Simulation summary

[PBE] orthorhombic Co3Pd(100) in Imm2, orthorhombic, 6.4 Å film: E_vac − EF = 4.12 eV
[PET-MAD-S 1.6 (machine-learned potential)] rhombohedral Nb2WMo2(10-11) in R-3m, rhombohedral, 11.3 Å film: specific surface energy = 3.08 J/m2
[HSEsol] Ga7P4Sb3 in R3: calculated energy gap = 1.39 eV
[PBEsol+D3(BJ)] orthorhombic Ga2AlAs2Sb(010) in Imm2, orthorhombic, 6.2 Å film (remark: doubtful): E_vac − EF = 4.83 eV
[AM05] orthorhombic CsTlPb2Br6 in Pmn21, orthorhombic: formation energy from the elements = -1.24 eV atom⁻¹
[HSE06@PBE] BiSb3Te6, two-dimensional structure: electron affinity = 4.17 eV
[PBEsol] monoclinic Be3ZnSTeSe2(010) in Cm, monoclinic, 7.6 Å film (remark: doubtful: it includes the strain energy of another functional's geometry): specific surface energy = 0.60 J/m2
[r2SCAN] BiSbSe3, neutral bismuth vacancy defect (VBi) in a sheet, 35-atom cell (remark: doubtful): E_vac − EF = 5.77 eV
[LDA (VWN)] cubic Laves phase MgCu2: density of electronic states g(E) within roughly 0.4 eV on either side of the Fermi level = 0.405 states/eV per atom
[PBE] hexagonal Ge3Si3N8 in P-6, hexagonal, substitutional aluminum impurity at the silicon site (AlSi), 1 in 6 (remark: doubtful: it includes the strain energy of another functional's geometry): substitution energy = 0.97 eV
[PBE] trigonal NiCuIn(11-20) in P3m1, trigonal, 8.4 Å film: specific surface energy = 1.04 J/m2
[PBEsol] trigonal Si3C2Ge in P3m1, trigonal, neutral germanium vacancy defect (VGe), 24-atom cell: density of electronic states g(E) within roughly 0.4 eV on either side of the Fermi level = 0.212 states/eV per atom